Within HSE06, Rh₂FeS₄ (P1̄) (uniaxial strain ε = +1% along [001]) (remark: doubtful: the result may owe much to the strain of another method's geometry) is found to have an electronic density of states near the Fermi level (within about 0.4 eV) of 0.103 states/eV per atom and a largest on-site spin moment of 1.756 Bohr magnetons. Within PBEsol, Ir₂Si₃ (P4̄c2) is found to have an electronic density of states near the Fermi level (within about 0.4 eV) of 0.498 states/eV per atom. Within r2SCAN, SnAlFe₁₄ (Cmmm) (+2% (010) biaxial strain) is found to have an electronic density of states near the Fermi level (within about 0.4 eV) of 0.660 states/eV per atom, a spin polarization near the Fermi level of -49.91 %, a largest on-site spin moment of 2.930 Bohr magnetons, an energy difference ΔE with respect to the unstrained lattice of 8.334 meV/atom and a mean in-plane stress (negative in compression) of 5.311 GPa. AlHf₄C₃ (P6₃/mmc) (at the lattice parameters of Hf₄InC₃) was studied in r2SCAN, where its electronic density of states near the Fermi level (within about 0.4 eV) equals 0.213 states/eV per atom. Within PBEsol, HfZrV6N8 (Fmmm) is found to have an electronic density of states near the Fermi level (within about 0.4 eV) of 0.756 states/eV per atom. Within HSEsol, Sc₃As₄ (I4̄3d) is found to have an electronic density of states near the Fermi level (within about 0.4 eV) of 0.513 states/eV per atom. Ga₅Sb₃N₇As (P3m1) (at the lattice parameters of Ga₅Al₃N₇As) was studied in rVV10, where its electronic density of states near the Fermi level (within about 0.4 eV) equals 0.176 states/eV per atom. Within r2SCAN, GaAl₂Zn₃Pt₆ (Cmmm) is found to have an electronic density of states near the Fermi level (within about 0.4 eV) of 0.245 states/eV per atom. Within rev-vdW-DF2, Ti3PtS4Te4 (P2/m) (on the lattice of Hf3PtS4Te4) is found to have an electronic density of states near the Fermi level (within about 0.4 eV) of 0.467 states/eV per atom. Within EV93, Fe5Ge2 (Ibam) (+2% biaxial strain in the (001) plane) is found to have an electronic density of states near the Fermi level (within about 0.4 eV) of 0.737 states/eV per atom, a spin polarization near the Fermi level of -32.47 % and a largest on-site spin moment of 2.445 Bohr magnetons. HfNb2Pd15Si3 (Cmmm) (-1.6% uniaxial strain along [010]) was studied in BEEF-vdW, where its electronic density of states near the Fermi level (within about 0.4 eV) equals 0.635 states/eV per atom. AlSnGaNi₂ (Cm) was studied in HSE06, where its electronic density of states near the Fermi level (within about 0.4 eV) equals 0.184 states/eV per atom.